## ZrSn2S4Se2 (space group C2/m), -1.5% biaxial strain in the (001) plane
HSE06+D3 results
longest S bond length in the first coordination shell: 2.580 Å
strain perpendicular to the (001) plane: 0.891 %

## Co2S (space group Cmcm, No. 63), at 6 GPa
r2SCAN+D3(BJ) results
longest S bond length in the first coordination shell: 2.144 Å
volume strain εV: -7.106 %

## CsNpCuS3 (space group Cmcm, No. 63), +1% uniaxial strain along [010]
DFT-PBEsol results
longest S bond length in the first coordination shell: 2.642 Å
avg. transverse strain εT: -0.153 %

## cyclododecasulfur (sulphur), at 6 GPa
r2SCAN+D3(BJ) results
longest S bond length in the first coordination shell: 2.040 Å
volume strain εV: -21.50 %